{"compound": "interstitial Y in OH-containing a-SiO2 at one OH group per six Si", "system": "q = +3, ensemble mean over amorphous models, lowest-energy site in each", "method": "r2SCAN", "remark": "this method missed its lab check; the glass is a bond-switching model", "distance from Y to its nearest neighbor [Å]": 2.28}